Computed values

According to PBEsol on HSE06 geometries, the carbon-yttrium pair (C_O–Y_Zr) in ordered Hf0.5Zr0.5O2 (Pc) (polar orthorhombic phase, Hf and Zr in alternate (001) planes, charge 0, spin 1/2, on the O site with 2 Hf and 1 Zr at a mean 2.11 Å, about C1 symmetry, nucleus: Zr with 7 O at 2.00 to 2.27 Å and 1 C at 2.73 Å, 2.73 Å from the atom with the most spin) (remark: this charge is never the stable one; the isotropic part is numerically unsure by about 3 MHz; the isotropic part lacks core polarization) has a ⁹¹Zr Fermi contact term A_iso of 3.54 MHz.
According to r2SCAN on HSE06 geometries, the fluorine-yttrium pair (F_O–Y_Zr) in m-ZrO2 (charge -1, spin 1/2, on the O site with 3 Zr at a mean 2.09 Å, about C1 symmetry, nucleus: Zr with 6 O at 2.09 to 2.30 Å and 1 F at 2.18 Å, with the most spin) (remark: hardly checked against measurements for such a metal; much of the isotropic part may be the PAW potential's error; the isotropic part is numerically unsure by about 3 MHz; the orbital term is left out, and may be large; the isotropic part lacks core polarization; in a test radical the isotropic part was over 25% off the all-electron value) has a ⁹¹Zr Fermi contact term A_iso of 44.4 MHz.
At the HSE level, the aluminum-phosphorus pair (Al_Si–P_Si) in zircon-type ZrSiO4 (charge +1, spin 1/2, about Cs symmetry, nucleus: Zr with 8 O at 2.12 to 2.34 Å, 2.34 Å from the atom with the most spin) (remark: the isotropic part is numerically unsure by about 3 MHz; the isotropic part lacks core polarization) shows a ⁹¹Zr Fermi contact term A_iso of 7.43 MHz.
According to r2SCAN on HSE06 geometries, the phosphorus-zirconium pair (P_Si–Zr_Si) in quartz (SiO2) (P3221) (charge 0, spin 1/2, about C1 symmetry, nucleus: Zr with 5 O at 1.92 to 2.76 Å, part of the defect, 3.15 Å from the atom with the most spin) (remark: this charge is never the stable one; the isotropic part is numerically unsure by about 3 MHz; the isotropic part lacks core polarization; in a test radical the isotropic part was over 25% off the all-electron value) has a ⁹¹Zr Fermi contact term A_iso of -2.41 MHz.
At the HSE level, the germanium-zirconium pair (Ge_Al–Zr_Al) in α-Al2O3 (R-3c) (charge +1, spin 1/2, about C3 symmetry, nucleus: Zr with 6 O at 2.04 to 2.08 Å, part of the defect, 2.74 Å from the atom with the most spin) (remark: this charge is never the stable one; the isotropic part is numerically unsure by about 3 MHz; the isotropic part lacks core polarization) shows a ⁹¹Zr Fermi contact term A_iso of 12.7 MHz.
At the DD-PBE0 on HSE06 geometries level, the sulfur-zirconium pair (S_O–Zr_Hf) in m-HfO2 (charge -1, spin 1/2, on the O site with 3 Hf at a mean 2.08 Å, about C1 symmetry, nucleus: Zr with 6 O at 2.18 to 2.28 Å and 1 S at 2.40 Å, part of the defect and with the most spin) (remark: hardly checked against measurements for such a metal; much of the isotropic part may be the PAW potential's error; the isotropic part is numerically unsure by about 3 MHz; the orbital term is left out, and may be large; the isotropic part lacks core polarization) shows a ⁹¹Zr Fermi contact term A_iso of 87.9 MHz.